| crystal | system | theory | length of the new Ge-Sn bond in the product [Å] |
|---|---|---|---|
| Cl-covered Ge(001)-2×1 | reaction GeH4(g) + Cl* → GeH3* + HCl(g) (exchange with a surface group; the two bonds swap partners) at a surface Sn atom next to Ge, periodic surface cell, 2.56 nm² | r²SCAN+rVV10 | 2.61 |